According to r²SCAN, Zr3NiAl2N [Fd-3m] has a unscreened plasma energy of free electrons of 1.65 eV, a lowest plasmon of 17.40 eV, a sunlight absorbed by an opaque piece of 46 %, a daylight through a 10 nm film of 26 % and a mean interband ε2 from 800 to 2500 nm of 40.

According to r²SCAN, LaSc5Rh4 [P4/mmm] has an interband ε2 (3 eV) of 7.2 and an interband ε2 (5 eV) of 11.

At the r²SCAN level, YFe2Ga2B [P4/mmm] shows a colour CIELAB (L*) of 72, a colour CIELAB (a*) of -1, a colour CIELAB (b*) of 1 and a colour CIELAB (C*) of 2.

According to r²SCAN, Ca2HfTaP4 [P2/m] has an interband ε2 (3 eV) of 6.8 and an interband ε2 (5 eV) of 10.

According to r²SCAN, Hf3RhAu2Al3 [P-62m] has a mean Bader basin volume (Hf) of 14.3 Å³, a mean Bader basin volume (Rh) of 31.0 Å³, a mean Bader basin volume (Au) of 30.0 Å³ and a mean Bader basin volume (Al) of 8.4 Å³.

According to r²SCAN, GdPd2Si2 [I4/mmm] has an interband ε2 (0.5 eV) of 41, an interband ε2 (0.75 eV) of 40, an interband ε2 (1 eV) of 29, an interband ε2 (1.25 eV) of 19, an interband ε2 (1.5 eV) of 14 and an interband ε2 (2 eV) of 11.

At the r²SCAN level, V4Ga3Al2 [C2/m] (remark: metallic, and in good metals electrons carry most of the heat) shows a bulk over shear modulus of 1.56, a longitudinal sound speed of 5.95 km/s, a transverse sound speed of 3.49 km/s, a mean sound speed of 3.87 km/s, a Debye temperature of 473 K and a minimum lattice thermal conductivity of 1.2 W/(m K).

At the HSE06 level, AgNi3O2F6 [P-3m1] shows a sizes of the largest moments within atomic spheres (Ni) of 1.10 μB, a sizes of the largest moments within atomic spheres (O) of 0.27 μB and a sizes of the largest moments within atomic spheres (Ag) of 0.13 μB.

At the r²SCAN+rVV10 level, NaAg2ScBr6 [R3] shows a mean electron effective mass of 4.50 electron masses.

At the r²SCAN+U level, SrCuMgF6 [C2/c] shows an energy above hull of 39 meV/atom and a density of 3.86 g/cm³.

At the r²SCAN level, La3Pd2Ga3 [P-62m] shows a colour CIELAB (L*) of 80, a colour CIELAB (a*) of 3, a colour CIELAB (b*) of 5 and a colour CIELAB (C*) of 6.

At the r²SCAN level, Ni2PdGe4 [R-3m] shows an interband ε2 (0.5 eV) of 54, an interband ε2 (0.75 eV) of 35, an interband ε2 (1 eV) of 26, an interband ε2 (1.25 eV) of 24, an interband ε2 (1.5 eV) of 20 and an interband ε2 (2 eV) of 17.

At the r²SCAN level, Na2LiNp3S6 [C2/m] shows a nearest neighbours (Np–S) of 2.81 Å, a nearest neighbours (Li–S) of 2.87 Å and a nearest neighbours (Na–S) of 2.91 Å.

At the r²SCAN+rVV10 level, Ag3VS4 [P-43m] shows a mean electron effective mass of 6.00 electron masses.

In experiments on Gd2Ge2O7 (phase not stated), the refractive index is 1.922. According to r²SCAN shifted to the HSE06 gap, Gd2Ge2O7 [P41212] has a refractive index at long wavelengths of 1.85, an electronic permittivity of 3.42, a refractive index at 589 nm of 1.87, a birefringence at long wavelengths of 0.019, a birefringence at 589 nm of 0.020 and a Abbe number of 49.

At the r²SCAN level, LiNb8O10 [I4_1/amd] shows a mean Bader basin volume (Li) of 3.1 Å³, a mean Bader basin volume (Nb) of 12.8 Å³ and a mean Bader basin volume (O) of 13.0 Å³.

At the r²SCAN level, HfMn2Pt8 [C2/m] shows a nearest neighbours (Mn–Pt) of 2.70 Å and a nearest neighbours (Hf–Pt) of 2.78 Å.

At the r²SCAN level, Mg2(O2)F5 [Cmmm] shows a mean Bader charge (Mg) of 1.80 e, a mean Bader charge (O) of 0.26 e and a mean Bader charge (F) of -0.82 e.

According to r²SCAN, Sc2MgPd4Sn [R-3m] has a reflectance (450 nm) of 35 %, a reflectance (550 nm) of 33 %, a reflectance (633 nm) of 50 % and a reflectance (650 nm) of 54 %.

At the r²SCAN level, Zr3NiCu2 [Cmmm] shows a volume of 17.0 Å³ per atom.

According to r²SCAN+rVV10, AcI2Br [Cmcm] has a band centre from the valence band top (filled shells, Br 4p) of -1.94 eV.

At the r²SCAN level, La4CuGa3 [P4/mmm] shows a colour CIELAB (L*) of 84, a colour CIELAB (a*) of -5, a colour CIELAB (b*) of 4 and a colour CIELAB (C*) of 6.

According to r²SCAN+rVV10 shifted to the HSE06 gap, Tl2USb2S6 [P-1] has a refractive index at long wavelengths of 2.62, an electronic permittivity of 6.87, a refractive index at 589 nm of 2.81, a birefringence at long wavelengths of 0.219, a birefringence at 589 nm of 0.297 and an onset of direct absorption at 1 per μm of 2.41 eV.

At the r²SCAN level, Sr2IrO4 (distrontium iridium tetroxide) [I4/mmm] shows a formation energy of -2.17 eV per atom.

At the r²SCAN level, RbRuF6 [R-3m] shows a mean Bader charge (Rb) of 0.95 e, a mean Bader charge (Ru) of 2.54 e and a mean Bader charge (F) of -0.58 e.

At the r²SCAN level, the 193Ir Mössbauer spectrum of Ir3Zn4 [P63/m] shows an isomer shift against Ir metal (Ir) of -0.41 mm/s.

At the r²SCAN level, Mg5Ga2Al [P6_3/mmc] shows an electrons per atom (filled shells, Ga 4s) of 1.5, a band centre from the Fermi level (filled shells, Ga 4s) of -6.54 eV, an electrons per atom (filled shells, Ga 4p) of 3.6, a band centre from the Fermi level (filled shells, Ga 4p) of -2.52 eV, an electrons per atom (filled shells, Al 3p) of 3.1 and a band centre from the Fermi level (filled shells, Al 3p) of -3.43 eV.

According to r²SCAN, Fe2Ga3 [P-3m1] has a log moment slope with log volume of 0.79 and a hydrostatic bulk modulus of 108 GPa.

At the r²SCAN level, SrZnGe [P63/mmc] shows a colour CIELAB (L*) of 76, a colour CIELAB (a*) of -5, a colour CIELAB (b*) of 16 and a colour CIELAB (C*) of 17.

At the r²SCAN+rVV10 level, Fr4TlCl5 [I4] shows a formation energy of -2.00 eV per atom.

At the r²SCAN+U shifted to the HSE06 gap level, Ba4Mn2PtO10 [Cmce] shows an onset of direct absorption at 1 per μm of 3.34 eV, a calculated onset above band gap of 0.09 eV, an onset of direct absorption at 10 per μm of 3.43 eV, a direct absorption at 589 nm of 0.00 per μm and an efficiency of an ideal solar cell 0.5 μm thick by direct absorption of 2.1 %.

According to r²SCAN+U, MnO(SO4) [C2/c] has an energy above hull of 105 meV/atom and a density of 3.58 g/cm³.